DFT results

formula	system	theory	length of the shortest S-H···O H-bond, measured from the surface H atom to the acceptor [Å]	largest change in O-H bond length on adsorption [Å]	largest change in C-O bond length on adsorption [Å]
EtOH adsorbed on Ge(100)-(2×1), with one SH and one H on each dimer, and every SH on the same side of the row	coverage 0.78 per nm², intact	r2SCAN+rVV10	1.91	0.013	0.010